Simulation summary

We ran optB88-vdW//rev-vdW-DF2 on *AlCl4 → *AlCl3 + *Cl on theta-CuAl2(001) (Al-terminated) (remark: the same calculation in rev-vdW-DF2 missed its lab check) and found that its energy barrier for the surface reaction from the adsorbed initial state is 0.22 eV.
We ran RPBE//rev-vdW-DF2 on on Ru(10-15), the step Ru(cyclo-CCHCHCHCH)(C2H5)(CO)2(a) → Ru(C2H5)(CO)2(a) + cyclo-CCHCHCHCH(a) (remark: the top lies below the separated reactants or products) and found that its energy barrier for the surface reaction from the adsorbed initial state is -0.02 eV.